First-principles data

1. the gas-phase ion-pair formation e⁻ + Nb(NMe2)2 → Nb(NMe2)⁻ + NMe2⁺ (rearranged) + e⁻: B2GP-PLYP-D3(BJ)//ωB97X-D3(BJ) (remark: not checked against measurements; spin-contaminated) 0 K thermochemical limit for the reaction 8.96 eV
2. gas-phase ion-pair formation e⁻ + SiCl2(NEt2) → SiCl(NEt2)⁺ + Cl⁻ + e⁻: CCSD(T)//ωB97X-D3(BJ) (remark: not checked against measurements) 0 K thermochemical limit for the reaction 7.49 eV
3. gas-phase dissociative ionization e⁻ + GeH2(NMe2) → GeH2 + NMe2⁺ (rearranged) + 2 e⁻: CCSD(T)//ωB97X-D3(BJ) (remark: not checked against measurements) 0 K thermochemical limit for the reaction 7.86 eV
4. gas-phase dissociative ionization e⁻ + TeMePh → TeMe⁺ + Ph + 2 e⁻: ωB97M-V//ωB97X-D3(BJ) (remark: not checked against measurements) 0 K thermochemical limit for the reaction 11.01 eV
5. gas-phase dissociative ionization e⁻ + ScCp2(SiH3) → ScCp2⁺ + SiH3 + 2 e⁻: PBE0-D3(BJ)//ωB97X-D3(BJ) (remark: not checked against measurements) 0 K thermochemical limit for the reaction 7.58 eV
6. the gas-phase dissociative ionization e⁻ + Ge(dmae)2 → Ge(dmae)⁺ + dmae + 2 e⁻, dmae: 2-dimethylaminoethoxo: PBE0-D3(BJ)//ωB97X-D3(BJ) (remark: not checked against measurements) 0 K thermochemical limit for the reaction 9.16 eV
7. gas-phase dissociative ionization e⁻ + Sb(NMe2) → Sb + NMe2⁺ (rearranged) + 2 e⁻: B2GP-PLYP-D3(BJ)//ωB97X-D3(BJ) (remark: not checked against measurements; a ground state's spin is unsure) 0 K thermochemical limit for the reaction 7.64 eV
8. gas-phase dissociative electron attachment e⁻ + P(iPr)3 → P(iPr)2⁻ + iPr: r2SCAN-D4//ωB97X-D3(BJ) (remark: not checked against measurements) 0 K thermochemical limit for the reaction 1.59 eV
9. electron-attachment-induced fragmentation of vapor-phase NbF2Cl3 into NbFCl3⁻ and neutral F: CCSD(T)//ωB97X-D3(BJ) (remark: not checked against measurements; a large triples correction) 0 K thermochemical limit for the reaction 2.46 eV
10. the gas-phase dissociative ionization e⁻ + GaMePh → GaMe + Ph⁺ + 2 e⁻: CCSD(T)//ωB97X-D3(BJ) (remark: not checked against measurements) 0 K thermochemical limit for the reaction 10.12 eV
11. the gas-phase dissociative ionization e⁻ + V(NtBu)I3 → VI3 + NtBu⁺ (rearranged) + 2 e⁻: ωB97M-V//ωB97X-D3(BJ) (remark: not checked against measurements; the double hybrid and the other functionals disagree) 0 K thermochemical limit for the reaction 9.63 eV
12. gas-phase dissociative electron attachment e⁻ + Cu(nacnac)(N2) → Cu(N2) + nacnac⁻, nacnac: N,N'-dimethyl-2,4-pentanediiminato: r2SCAN-D4//ωB97X-D3(BJ) (remark: not checked against measurements; a ligand is only loosely held, with no true bond) 0 K thermochemical limit for the reaction 2.93 eV